InCrVCl6 [P312]; r2SCAN+U+rVV10; principal component of the electric field gradient at the chlorine site: -10.4 ×10²¹ V/m²; ηQ(Cl): 0.84; absolute value of the nuclear quadrupole coupling constant of chlorine: 20.5 MHz; highest-frequency Cl NQR line: 11.4 MHz
ordered Hf0.5Zr0.25Ti0.25N [P2/m]; r²SCAN; principal component of the electric field gradient at the zirconium site: 0.54 ×10²¹ V/m²; ηQ(Zr): 0.28; absolute value of the nuclear quadrupole coupling constant of zirconium: 2.31 MHz; highest-frequency Zr NQR line: 0.682 MHz; principal component of the electric field gradient at the titanium site: -0.32 ×10²¹ V/m²; ηQ(Ti): 0.55
BaPt2GeSi [P4/nmm]; r²SCAN; principal component of the electric field gradient at the barium site: 4.16 ×10²¹ V/m²; ηQ(Ba): 0.00; absolute value of the nuclear quadrupole coupling constant of barium: 23.7 MHz; highest-frequency Ba NQR line: 11.9 MHz; principal component of the electric field gradient at the germanium site: -8.77 ×10²¹ V/m²; ηQ(Ge): 0.00
KMgAsTe3 [P21/m]; r2SCAN+rVV10; principal component of the electric field gradient at the potassium site: -0.70 ×10²¹ V/m²; ηQ(K): 0.73; absolute value of the nuclear quadrupole coupling constant of potassium: 1.03 MHz; highest-frequency K NQR line: 0.558 MHz; principal component of the electric field gradient at the magnesium site: -0.43 ×10²¹ V/m²; ηQ(Mg): 0.90